* ordered Hf0.5Ti0.5N in No. 59, (010) surface plane, 4.4 Å film: rev-vdW-DF2 work function 2.9 eV
* rhombohedral aluminum carbide, (11-20) surface plane, 6.6 Å film: PBE+D3(BJ) (remark: doubtful: it includes the strain energy of another functional's geometry) surface energy per unit area 2.3 J/m^2